First-principles data

r2SCAN+rVV10 predicts that tetragonal CoInSn2Te in P4/mmm, tetragonal has an average net Bader charge per Co atom of -0.57 e, an average net Bader charge per In atom of 0.49 e, an average net Bader charge per Sn atom of 0.48 e and an average net Bader charge per Te atom of -0.89 e.

r2SCAN+rVV10 predicts that monoclinic Ca4HgCl8 in C2/m, monoclinic has an average net Bader charge per Ca atom of 1.60 e, an average net Bader charge per Hg atom of 0.02 e and an average net Bader charge per Cl atom of -0.80 e.

r2SCAN meta-GGA gives orthorhombic Cu4TeS3 in Pmn21, orthorhombic an average net Bader charge per Cu atom of 0.54 e, an average net Bader charge per Te atom of -0.05 e and an average net Bader charge per S atom of -0.71 e.

r2SCAN+rVV10 predicts that trigonal RbK3Na2As2 in P3m1, trigonal has an average net Bader charge per Rb atom of 0.65 e, an average net Bader charge per K atom of 0.70 e, an average net Bader charge per Na atom of 0.75 e and an average net Bader charge per As atom of -2.13 e.

r2SCAN meta-GGA predicts that rhombohedral ThMg3Rh4 in R-3m, rhombohedral has an average net Bader charge per Th atom of 1.45 e, an average net Bader charge per Mg atom of 1.57 e and an average net Bader charge per Rh atom of -1.54 e.

r2SCAN meta-GGA predicts that Sc2CuZn in Fm-3m has an average net Bader charge per Sc atom of 1.48 e, an average net Bader charge per Cu atom of -1.53 e and an average net Bader charge per Zn atom of -1.43 e.

r2SCAN meta-GGA predicts that tetragonal MnPt9Ge2 in P4/mmm, tetragonal has an average net Bader charge per Mn atom of 1.12 e, an average net Bader charge per Pt atom of -0.30 e and an average net Bader charge per Ge atom of 0.81 e.

r2SCAN+U predicts that monoclinic NaLiPu2Br8 in P2/m, monoclinic has an average net Bader charge per Na atom of 0.88 e, an average net Bader charge per Li atom of 0.92 e, an average net Bader charge per Pu atom of 1.96 e and an average net Bader charge per Br atom of -0.72 e.

r2SCAN meta-GGA gives cubic Zr2AgGa in Fm-3m, cubic an average net Bader charge per Zr atom of 1.19 e, an average net Bader charge per Ag atom of -1.12 e and an average net Bader charge per Ga atom of -1.26 e.

r2SCAN meta-GGA predicts that orthorhombic Pt3Si in Pnma, orthorhombic has an average net Bader charge per Pt atom of -0.57 e and an average net Bader charge per Si atom of 1.70 e.

r2SCAN meta-GGA predicts that Ba2InGe2 in C2/m has an average net Bader charge per Ba atom of 1.18 e, an average net Bader charge per In atom of -0.39 e and an average net Bader charge per Ge atom of -0.98 e.

r2SCAN meta-GGA predicts that Cr5Rh6Pd in Immm has an average net Bader charge per Cr atom of 0.85 e, an average net Bader charge per Rh atom of -0.65 e and an average net Bader charge per Pd atom of -0.36 e.

r2SCAN meta-GGA predicts that orthorhombic Ba3Pt2Zn in Pnma, orthorhombic has an average net Bader charge per Ba atom of 1.13 e, an average net Bader charge per Pt atom of -1.65 e and an average net Bader charge per Zn atom of -0.08 e.

r2SCAN meta-GGA predicts that tetragonal ZrV4Mn5 in P4/mmm, tetragonal has an average net Bader charge per Zr atom of 0.87 e, an average net Bader charge per V atom of 0.54 e and an average net Bader charge per Mn atom of -0.61 e.

r2SCAN meta-GGA gives orthorhombic Ca3PdAs2 in Pnma, orthorhombic an average net Bader charge per Ca atom of 1.39 e, an average net Bader charge per Pd atom of -0.85 e and an average net Bader charge per As atom of -1.67 e.

r2SCAN meta-GGA predicts that trigonal Sc3Au4Zn2Ga2 in P-3m1, trigonal has an average net Bader charge per Sc atom of 1.65 e, an average net Bader charge per Au atom of -1.40 e, an average net Bader charge per Zn atom of 0.29 e and an average net Bader charge per Ga atom of 0.05 e.

r2SCAN meta-GGA predicts that monoclinic Pd2PtAg6 in C2/m, monoclinic has an average net Bader charge per Pd atom of -0.16 e, an average net Bader charge per Pt atom of -0.47 e and an average net Bader charge per Ag atom of 0.13 e.

r2SCAN meta-GGA predicts that YCu4In in F-43m has an average net Bader charge per Y atom of 1.64 e, an average net Bader charge per Cu atom of -0.37 e and an average net Bader charge per In atom of -0.15 e.

r2SCAN meta-GGA gives YHf2Pd9 in P4/mmm an average net Bader charge per Y atom of 1.72 e, an average net Bader charge per Hf atom of 1.84 e and an average net Bader charge per Pd atom of -0.60 e.

r2SCAN+U gives monoclinic VSbO2Cl in P21/m, monoclinic an average net Bader charge per V atom of 1.49 e, an average net Bader charge per Sb atom of 1.92 e, an average net Bader charge per O atom of -1.34 e and an average net Bader charge per Cl atom of -0.74 e.

r2SCAN meta-GGA predicts that rhombohedral Y3Ni8Ga in R3m, rhombohedral has an average net Bader charge per Y atom of 1.54 e, an average net Bader charge per Ni atom of -0.57 e and an average net Bader charge per Ga atom of -0.03 e.

r2SCAN meta-GGA gives tetragonal Mg5Zn4Sn in P4/mmm, tetragonal an average net Bader charge per Mg atom of 1.53 e, an average net Bader charge per Zn atom of -1.61 e and an average net Bader charge per Sn atom of -1.20 e.

r2SCAN meta-GGA gives Pu2C3 in I-43d an average net Bader charge per Pu atom of 1.53 e and an average net Bader charge per C atom of -1.02 e.

r2SCAN meta-GGA predicts that FeCoGa2 in P4/mmm has an average net Bader charge per Fe atom of -0.02 e, an average net Bader charge per Co atom of -0.32 e and an average net Bader charge per Ga atom of 0.17 e.

r2SCAN meta-GGA predicts that orthorhombic Y5Co2In4 in Pbam, orthorhombic has an average net Bader charge per Y atom of 1.46 e, an average net Bader charge per Co atom of -1.33 e and an average net Bader charge per In atom of -1.15 e.

r2SCAN meta-GGA predicts that tetragonal NiPdIn4 in I4/mcm, tetragonal has an average net Bader charge per Ni atom of -0.44 e, an average net Bader charge per Pd atom of -0.71 e and an average net Bader charge per In atom of 0.29 e.

r2SCAN+rVV10 gives trigonal Ra3Sb2S8 in P-3m1, trigonal an average net Bader charge per Ra atom of 1.59 e, an average net Bader charge per Sb atom of 1.65 e and an average net Bader charge per S atom of -1.01 e.

r2SCAN meta-GGA gives tetragonal Ru2CrAl in P4/mmm, tetragonal an average net Bader charge per Ru atom of -1.46 e, an average net Bader charge per Cr atom of 0.89 e and an average net Bader charge per Al atom of 2.04 e.

r2SCAN+U predicts that LiCuSbO4 in Imma has an average net Bader charge per Li atom of 0.91 e, an average net Bader charge per Cu atom of 1.20 e, an average net Bader charge per Sb atom of 3.00 e and an average net Bader charge per O atom of -1.28 e.

r2SCAN+rVV10 gives monoclinic Tl2ThPuSe4 in P2/m, monoclinic an average net Bader charge per Tl atom of 0.55 e, an average net Bader charge per Th atom of 2.14 e, an average net Bader charge per Pu atom of 1.52 e and an average net Bader charge per Se atom of -1.19 e.

r2SCAN meta-GGA predicts that cubic MgCo in Fd-3m, cubic has an average net Bader charge per Mg atom of 1.41 e and an average net Bader charge per Co atom of -1.41 e.

r2SCAN meta-GGA gives trigonal Sr3Au4Zn2Al2 in P-3m1, trigonal an average net Bader charge per Sr atom of 1.42 e, an average net Bader charge per Au atom of -1.78 e, an average net Bader charge per Zn atom of -0.06 e and an average net Bader charge per Al atom of 1.49 e.